Computed values

Calculations on a Ga atom (bonded to 4 O; to 5 O without the defect; 3.95 Å from the defect) at an O vacancy (charge +2; the missing O was bonded to 4 In; nearest metals In at 2.1 Å, In at 2.5 Å, In at 2.6 Å, In at 2.7 Å and Zn at 3.6 Å) in amorphous oxide with a metal composition of In:Ga:Zn = 2:1:1 with HSE06 on r2SCAN geometries (remark: such values missed their lab check; a learned potential made the glass) yield a ⁷¹Ga QCC (C_Q) of 22.7 MHz. With HSE06 on r2SCAN geometries, we obtain for a Ga atom (bonded to 4 O; 3.53 Å from the defect) at interstitial H (charge -1; as H on metal; nearest metals In at 1.8 Å, In at 2.0 Å, Ga at 3.3 Å, Ga at 3.4 Å and Ga at 3.5 Å) in a-InGaO (In:Ga = 3:1) (remark: such values missed their lab check; a learned potential made the glass; usually not the lowest form at this charge; includes a lasting rearrangement of the glass) a ⁷¹Ga QCC (C_Q) of 19.3 MHz. With HSE06 on r2SCAN geometries, we obtain for a Ga atom (bonded to 5 O; 3.55 Å from the defect) at interstitial H (charge +1; as a hydroxyl; nearest metals Zn at 2.4 Å, Zn at 2.5 Å, Zn at 2.6 Å, Ga at 2.6 Å and In at 2.6 Å) in amorphous InGaZnO₄ quenched at 270 K/ps (remark: such values missed their lab check; a learned potential made the glass) a ⁷¹Ga QCC (C_Q) of -13.0 MHz. Calculations on a Ga atom (bonded to 4 O; 2.73 Å from the defect) at interstitial H (charge +1; as a hydroxyl; nearest metals In at 2.6 Å, Ga at 2.6 Å, In at 2.7 Å, Ga at 2.7 Å and Ga at 3.0 Å) in amorphous In-Ga-Zn oxide (In:Ga:Zn = 2:2:1) with r2SCAN (remark: such values missed their lab check; a learned potential made the glass) yield a ⁷¹Ga QCC (C_Q) of -12.6 MHz and an EFG tensor asymmetry of 0.24. Calculations on a Ga atom (with a share of the trapped electrons; neighbours O at 1.85, 1.90 and 1.95 Å; nearest metal In at 2.61 Å; 2.29 Å from the defect) at interstitial H (charge -1; as a hydroxyl; nearest metals Zn at 2.3 Å, Ga at 2.3 Å, Zn at 2.6 Å, Zn at 2.7 Å and In at 2.7 Å) in amorphous oxide with a metal composition of In:Ga:Zn = 4:2:3 with LAK on r2SCAN geometries (remark: such values missed their lab check; a learned potential made the glass; metals trap two of the electrons, and in HSE06 such forms are almost never as stable as charge +1; the sign means little, as η is near 1) yield a ⁷¹Ga QCC (C_Q) of -21.0 MHz and an EFG tensor asymmetry of 0.88. Calculations on a Ga atom (bonded to 4 O; 2.62 Å from the defect) at interstitial H (charge +1; as a hydroxyl; nearest metals Ga at 2.4 Å, Zn at 2.4 Å, Ga at 2.6 Å, In at 2.9 Å and Ga at 3.1 Å) in amorphous In-Ga-Zn oxide (In:Ga:Zn = 1:3:6) with r2SCAN (remark: such values missed their lab check; a learned potential made the glass) yield a ⁷¹Ga QCC (C_Q) of -16.1 MHz and an EFG tensor asymmetry of 0.15. Calculations on a Ga atom (bonded to 5 O at 1.91 to 2.07 Å) in amorphous In-Ga oxide (In:Ga = 1:5) (defect-free, quenched sample 1) with r2SCAN with semicore states (remark: such values missed their lab check; a learned potential made the glass) yield a ⁷¹Ga QCC (C_Q) of 17.7 MHz. With r2SCAN, we obtain for a Ga atom (bonded to 4 O; 3.55 Å from the defect) at an O vacancy holding one H (charge -1; as H on metal; the missing O was bonded to 1 In and 3 Ga; nearest metals In at 2.0 Å, Ga at 2.1 Å, Ga at 2.2 Å, Ga at 2.4 Å and Ga at 3.2 Å) in a-InGaO (In:Ga = 1:2) (remark: such values missed their lab check; a learned potential made the glass; metals trap two of the electrons, and in HSE06 such forms are almost never as stable as charge +1) a ⁷¹Ga QCC (C_Q) of 16.5 MHz and an EFG tensor asymmetry of 0.84. Calculations on a Ga atom (bonded to 4 O; 3.04 Å from the defect) at an O vacancy holding one H (charge +1; as H on metal; the missing O was bonded to 1 Ga and 3 Zn; nearest metals Ga at 1.7 Å, Zn at 2.1 Å, Zn at 2.1 Å, Zn at 2.3 Å and Ga at 3.0 Å) in amorphous oxide with a metal composition of In:Ga:Zn = 1:3:2 with LAK on r2SCAN geometries (remark: such values missed their lab check; a learned potential made the glass) yield a ⁷¹Ga QCC (C_Q) of 15.6 MHz. With HSE06 on r2SCAN geometries, we obtain for a Ga atom (with a share of the trapped electrons; neighbours O at 1.89, 1.94 and 1.95 Å; nearest metal Ga at 2.49 Å; 1.63 Å from the defect) at an O vacancy holding one H (charge -1; as H on metal; the missing O was bonded to 3 Ga; nearest metals Ga at 1.6 Å, Ga at 1.6 Å, Ga at 2.1 Å, Ga at 3.3 Å and Ga at 3.4 Å) in amorphous-phase Ga₂O₃ (remark: such values missed their lab check; a learned potential made the glass; metals trap two of the electrons, and in HSE06 such forms are almost never as stable as charge +1) a ⁷¹Ga QCC (C_Q) of -30.0 MHz and an EFG tensor asymmetry of 0.16. With HSE06 on r2SCAN geometries, we obtain for a Ga atom (bonded to 5 O; 2.47 Å from the defect) at interstitial H (charge -1; as a hydroxyl; nearest metals Ga at 2.5 Å, Ga at 2.6 Å, Ga at 2.6 Å, Ga at 2.6 Å and In at 2.6 Å) in amorphous In-Ga-Zn oxide (In:Ga:Zn = 1:2:1) (remark: such values missed their lab check; a learned potential made the glass; metals trap two of the electrons, and in HSE06 such forms are almost never as stable as charge +1) a ⁷¹Ga QCC (C_Q) of -21.4 MHz. With HSE06 on r2SCAN geometries, we obtain for a Ga atom (bonded to 4 O at 1.79 to 1.87 Å) in amorphous oxide with a metal composition of In:Ga:Zn = 1:4:1 (defect-free, melt-quenched sample 2) (remark: such values missed their lab check; a learned potential made the glass; the sign means little, as η is near 1) a ⁷¹Ga QCC (C_Q) of -16.1 MHz.